Mn3Al3SiGe2 (Aem2); MS2 (remark: doubtful: it includes the strain energy of another functional's geometry); formation energy -0.28 eV per atom
intermetallic NbCoNiAl (P-43m, No. 215); r²SCAN (remark: doubtful); formation energy -0.46 eV per atom
intermetallic WRuCo (P63/mmc, No. 194); RPA@r2SCAN; formation energy 0.05 eV per atom
CuAg2SbS4 (I-42m, No. 121); HSE (remark: doubtful: it includes the strain energy of another functional's geometry); formation energy -0.20 eV per atom
intermetallic TiNiCuAl (P-3m1, No. 164); SevenNet-0 (machine-learned potential); formation energy -0.45 eV per atom
intermetallic HfZrPt12In2 (I4/mmm, No. 139); rMS-RPBEl; formation energy -0.79 eV per atom
Zr2Nb4TaMoGe4 (I4mm); optB88-vdW (remark: doubtful: it includes the strain energy of another functional's geometry); formation energy -0.35 eV per atom
Ga3AlSb4 (gallium aluminum antimonide) (Cm, No. 8); LAK; formation energy -0.27 eV per atom
Mo5CoPd3Pt (Pmm2); vdW-DF2 (remark: doubtful: it includes the strain energy of another functional's geometry); formation energy 0.13 eV per atom
AlSbSe (P21/m, No. 11); TM (remark: doubtful: it includes the strain energy of another functional's geometry); formation energy -0.43 eV per atom
intermetallic CeNiCd (P-62m, No. 189); MACE-MPA-0 (machine-learned potential); formation energy -0.28 eV per atom
CsK3S2 (cesium potassium sulfide) (I-42d, No. 122); MACE-MPA-0 (machine-learned potential); formation energy -1.03 eV per atom
CrNiF6 (R-3); r2SCAN+rVV10; formation energy -2.61 eV per atom
Al4InN2Sb3 (R3m, No. 160); SevenNet-0 (machine-learned potential) (remark: doubtful: it relaxed to a cell whose proportions differ from the given one's by over 8%); formation energy -0.07 eV per atom
BaYPb (I4/mmm); GGA-PBEsol; formation energy -0.54 eV per atom
Ta2NbB6 (R-3m); HSE (remark: doubtful: it includes the strain energy of another functional's geometry); formation energy -0.76 eV per atom
PNbO4 (C2/c, No. 15); r²SCAN; formation energy -2.25 eV per atom
Ba2Pd3As3 (Immm); HSE; formation energy -1.01 eV per atom
InBiSe2 (indium bismuth selenide) (Cm, No. 8); GGA-PBEsol; formation energy -0.37 eV per atom
C12H32N2S9 (C2, No. 5); rVV10; formation energy -0.17 eV per atom
Hf2FeCoNi2GaAl (Pmm2); r²SCAN; formation energy -0.50 eV per atom
InAs (indium(III) arsenide) (Cmcm, No. 63); WC (remark: doubtful: it includes the strain energy of another functional's geometry); formation energy -0.06 eV per atom [observed: InAs (ZnS type, F-43m): formation enthalpy -57.7 kJ/mol, or -0.299 eV/atom (298 K)]
intermetallic HfBi (P213, No. 198); HSE; formation energy -0.29 eV per atom
NaAg2GaCl6 (R3); GGA-PBEsol; formation energy -0.99 eV per atom